DFT results

r2SCAN+rVV10 run on single Mn adatom on bare CoSi2(111), ending in a Si-Co-Si trilayer finished: minimum adatom–Si distance in the ground-state adsorption geometry = 2.44 angstrom, Δz from the clean surface's topmost atom, at the most stable binding site = 0.90 angstrom, net atomic charge from Bader analysis at the most stable site = 0.69 e, adatom spin moment magnitude (Hirshfeld) at the preferred adsorption site = 3.88 μB